Relaxed structures from a DFT study of the reaction SiH4 → SiH3* + H* (dissociative adsorption) on bare Pd(111)

They can include metastable forms and reference structures, such as a clean host or a free molecule. Learned potentials proposed many of the starting structures, and made any amorphous part.

A slab (H4Pd64Si, net moment 22.6 μB), relaxed in r2SCAN+rVV10 with the first 32 atoms held:
69
Lattice="11.0037 0 0 -5.5019 9.5295 0 0 0 25" pbc="T T F"
Pd 0 1.589 6
Pd 2.751 1.589 6
Pd 5.503 1.589 6
Pd 8.254 1.589 6
Pd -1.375 3.971 6
Pd 1.375 3.971 6
Pd 4.127 3.971 6
Pd 6.878 3.971 6
Pd -2.751 6.354 6
Pd 0 6.354 6
Pd 2.751 6.354 6
Pd 5.503 6.354 6
Pd -4.127 8.736 6
Pd -1.376 8.736 6
Pd 1.375 8.736 6
Pd 4.127 8.736 6
Pd 1.375 0.794 8.246
Pd 4.127 0.794 8.246
Pd 6.878 0.794 8.246
Pd 9.629 0.794 8.246
Pd 0 3.177 8.246
Pd 2.751 3.177 8.246
Pd 5.503 3.177 8.246
Pd 8.254 3.177 8.246
Pd -1.375 5.559 8.246
Pd 1.375 5.559 8.246
Pd 4.127 5.559 8.246
Pd 6.878 5.559 8.246
Pd -2.751 7.942 8.246
Pd 0 7.942 8.246
Pd 2.751 7.942 8.246
Pd 5.503 7.942 8.246
Pd 0.003 0 10.476
Pd 8.251 0 10.505
Pd 1.372 2.384 10.469
Pd 4.129 2.387 10.47
Pd 6.886 2.378 10.489
Pd 9.621 2.375 10.501
Pd -2.748 4.764 10.473
Pd 0 4.766 10.468
Pd 2.75 4.77 10.484
Pd 5.505 4.764 10.484
Pd -1.374 7.146 10.473
Pd 4.125 7.141 10.488
Pd 6.871 7.145 10.482
Pd 1.38 7.155 10.502
Pd -2.749 9.528 10.469
Pd 0.006 9.525 10.488
Pd 0.034 1.588 12.738
Pd 2.745 1.589 12.722
Pd 5.462 1.607 12.723
Pd -1.354 3.996 12.735
Pd 1.362 3.959 12.736
Pd 6.88 3.988 12.73
Pd -0.014 6.325 12.733
Pd -2.747 6.354 12.727
Pd -4.106 8.735 12.738
Pd -1.408 8.733 12.725
Pd 8.261 1.665 12.818
Pd 4.12 3.942 12.762
Pd 2.737 6.34 12.777
Pd 5.537 6.354 12.77
Pd 1.303 8.696 12.812
Pd 4.2 8.709 12.758
H 4.143 5.538 13.562
Si 2.822 9.479 14.377
H 8.087 1.711 14.461
H 1.181 8.794 14.455
H 3.08 9.316 15.829

A slab (H4Pd64Si, net moment 22.7 μB), relaxed in r2SCAN+rVV10 with the first 32 atoms held:
69
Lattice="11.0037 0 0 -5.5019 9.5295 0 0 0 25" pbc="T T F"
Pd 0 1.589 6
Pd 2.751 1.589 6
Pd 5.503 1.589 6
Pd 8.254 1.589 6
Pd -1.375 3.971 6
Pd 1.375 3.971 6
Pd 4.127 3.971 6
Pd 6.878 3.971 6
Pd -2.751 6.354 6
Pd 0 6.354 6
Pd 2.751 6.354 6
Pd 5.503 6.354 6
Pd -4.127 8.736 6
Pd -1.376 8.736 6
Pd 1.375 8.736 6
Pd 4.127 8.736 6
Pd 1.375 0.794 8.246
Pd 4.127 0.794 8.246
Pd 6.878 0.794 8.246
Pd 9.629 0.794 8.246
Pd 0 3.177 8.246
Pd 2.751 3.177 8.246
Pd 5.503 3.177 8.246
Pd 8.254 3.177 8.246
Pd -1.375 5.559 8.246
Pd 1.375 5.559 8.246
Pd 4.127 5.559 8.246
Pd 6.878 5.559 8.246
Pd -2.751 7.942 8.246
Pd 0 7.942 8.246
Pd 2.751 7.942 8.246
Pd 5.503 7.942 8.246
Pd 10.999 0 10.468
Pd 1.373 2.388 10.467
Pd 4.13 2.387 10.476
Pd 6.879 2.383 10.472
Pd 9.626 2.384 10.468
Pd -2.75 4.764 10.472
Pd 0.001 4.779 10.499
Pd 2.752 4.764 10.486
Pd 5.499 4.767 10.487
Pd -1.369 7.143 10.487
Pd 1.376 7.148 10.509
Pd 4.128 7.148 10.486
Pd 6.875 7.143 10.476
Pd -2.748 9.528 10.466
Pd 0.008 9.527 10.487
Pd 2.74 9.523 10.499
Pd 0.003 1.587 12.724
Pd 2.743 1.589 12.72
Pd 5.49 1.612 12.727
Pd 8.273 1.616 12.735
Pd -1.388 3.94 12.734
Pd 1.372 3.93 12.737
Pd 6.892 3.963 12.73
Pd -2.777 6.352 12.727
Pd -4.13 8.743 12.72
Pd -1.421 8.762 12.723
Pd 4.16 8.76 12.738
Pd 4.134 3.93 12.772
Pd -0.073 6.307 12.814
Pd 2.792 6.329 12.779
Pd 5.541 6.368 12.772
Pd 1.379 8.823 12.814
H 4.208 5.512 13.602
Si 1.41 7.131 14.391
H -0.213 6.45 14.461
H 1.183 8.883 14.457
H 1.695 6.972 15.838

A slab (H4Pd64Si, net moment 22.9 μB), relaxed in r2SCAN+rVV10 with the first 32 atoms held:
69
Lattice="11.0037 0 0 -5.5019 9.5295 0 0 0 25" pbc="T T F"
Pd 0 1.589 6
Pd 2.751 1.589 6
Pd 5.503 1.589 6
Pd 8.254 1.589 6
Pd -1.375 3.971 6
Pd 1.375 3.971 6
Pd 4.127 3.971 6
Pd 6.878 3.971 6
Pd -2.751 6.354 6
Pd 0 6.354 6
Pd 2.751 6.354 6
Pd 5.503 6.354 6
Pd -4.127 8.736 6
Pd -1.376 8.736 6
Pd 1.375 8.736 6
Pd 4.127 8.736 6
Pd 1.375 0.794 8.246
Pd 4.127 0.794 8.246
Pd 6.878 0.794 8.246
Pd 9.629 0.794 8.246
Pd 0 3.177 8.246
Pd 2.751 3.177 8.246
Pd 5.503 3.177 8.246
Pd 8.254 3.177 8.246
Pd -1.375 5.559 8.246
Pd 1.375 5.559 8.246
Pd 4.127 5.559 8.246
Pd 6.878 5.559 8.246
Pd -2.751 7.942 8.246
Pd 0 7.942 8.246
Pd 2.751 7.942 8.246
Pd 5.503 7.942 8.246
Pd 2.755 0.001 10.464
Pd -1.373 2.383 10.47
Pd 1.376 2.388 10.47
Pd 4.132 2.386 10.466
Pd 6.882 2.384 10.472
Pd -2.747 4.767 10.469
Pd 0.007 4.772 10.483
Pd 2.753 4.775 10.486
Pd 5.503 4.771 10.473
Pd -4.124 7.147 10.476
Pd -1.367 7.146 10.482
Pd 1.378 7.161 10.507
Pd 4.125 7.157 10.51
Pd 0.015 9.526 10.494
Pd 2.754 9.527 10.495
Pd 5.494 9.525 10.491
Pd 0.027 1.616 12.725
Pd 2.761 1.595 12.72
Pd 5.485 1.626 12.727
Pd 8.259 1.637 12.725
Pd -1.385 3.972 12.728
Pd 4.148 3.958 12.73
Pd 6.885 3.982 12.725
Pd 5.532 6.334 12.742
Pd -2.748 6.352 12.729
Pd -4.079 8.741 12.727
Pd -1.403 8.744 12.726
Pd 1.38 3.928 12.759
Pd -0.035 6.348 12.775
Pd 2.777 6.301 12.806
Pd 1.3 8.802 12.819
Pd 4.23 8.787 12.812
H 1.332 5.497 13.58
Si 2.779 7.94 14.389
H 1.375 8.979 14.471
H 4.169 9.015 14.455
H 2.775 7.588 15.83

A slab (H4Pd64Si, net moment 22.7 μB), relaxed in r2SCAN+rVV10 with the first 32 atoms held:
69
Lattice="11.0037 0 0 -5.5019 9.5295 0 0 0 25" pbc="T T F"
Pd 0 1.588 6
Pd 2.751 1.588 6
Pd 5.502 1.588 6
Pd 8.254 1.588 6
Pd -1.376 3.971 6
Pd 1.376 3.971 6
Pd 4.127 3.971 6
Pd 6.878 3.971 6
Pd -2.751 6.354 6
Pd 0 6.354 6
Pd 2.751 6.354 6
Pd 5.502 6.354 6
Pd -4.127 8.736 6
Pd -1.376 8.736 6
Pd 1.376 8.736 6
Pd 4.127 8.736 6
Pd 1.376 0.794 8.246
Pd 4.127 0.794 8.246
Pd 6.878 0.794 8.246
Pd 9.629 0.794 8.246
Pd 0 3.177 8.246
Pd 2.751 3.177 8.246
Pd 5.502 3.177 8.246
Pd 8.254 3.177 8.246
Pd -1.376 5.56 8.246
Pd 1.376 5.56 8.246
Pd 4.127 5.56 8.246
Pd 6.878 5.56 8.246
Pd -2.751 7.942 8.246
Pd 0 7.942 8.246
Pd 2.751 7.942 8.246
Pd 5.502 7.942 8.246
Pd 0.002 -0.001 10.466
Pd 2.762 0.005 10.474
Pd -1.371 2.382 10.47
Pd 1.384 2.39 10.482
Pd 4.133 2.385 10.48
Pd 6.883 2.383 10.472
Pd -2.742 4.766 10.474
Pd 0.01 4.761 10.482
Pd 2.756 4.776 10.508
Pd 5.504 4.763 10.479
Pd -4.123 7.146 10.469
Pd 1.383 7.149 10.5
Pd 4.126 7.142 10.49
Pd -1.372 7.151 10.474
Pd 0.015 9.524 10.497
Pd 2.748 9.527 10.493
Pd 0.003 1.584 12.727
Pd 5.514 1.611 12.734
Pd 8.282 1.618 12.731
Pd -1.374 3.958 12.738
Pd 6.9 3.975 12.727
Pd -0.061 6.318 12.749
Pd -2.754 6.352 12.736
Pd 5.553 6.355 12.729
Pd -4.11 8.738 12.721
Pd -1.389 8.737 12.736
Pd 4.184 8.759 12.729
Pd 2.759 1.556 12.759
Pd 1.355 3.96 12.778
Pd 4.18 3.959 12.767
Pd 2.838 6.327 12.812
Pd 1.386 8.819 12.813
H 2.769 3.156 13.55
Si 1.305 7.099 14.374
H 2.95 6.48 14.46
H 1.52 8.849 14.464
H 1.009 6.922 15.817
